DFT results

r2SCAN+rVV10 on rescaled r2SCAN geometries run on Ta2C (P-3m1), interstitial O, under 1 bar of O2, if no compound forms (remark: not checked against measurements; beyond the dilute limit, so only a formal value) finished: log10 of the solubility in O atoms per host atom (100 °C) = 26.6, log10 of the solubility in O atoms per host atom (400 °C) = 12.5, log10 of the solubility in O atoms per host atom (800 °C) = 6.1